DFT results

| Crystal | Case | Functional | Remark | Energy relative to its polar form at -2 V/nm [meV per 10-atom cell] | Energy relative to its polar form at -1 V/nm [meV per 10-atom cell] | Energy relative to its polar form at -0.4 V/nm [meV per 10-atom cell] | Energy relative to its polar form at 0 V/nm [meV per 10-atom cell] | Energy relative to its polar form at 0.4 V/nm [meV per 10-atom cell] | Energy relative to its polar form at 1 V/nm [meV per 10-atom cell] |
|---|---|---|---|---|---|---|---|---|---|
| CuInP2S6-type monolayer of AgBiP2Se6 at the transition state of uniform reversal with its dipole like the polar form's | the polar form is taken with its dipole pointing up, in an applied vertical field D/ε0, positive upward, atoms held fixed | DFT-PBEsol | not checked against measurements | 34.00 | 38.22 | 40.69 | 42.31 | 43.90 | 46.25 |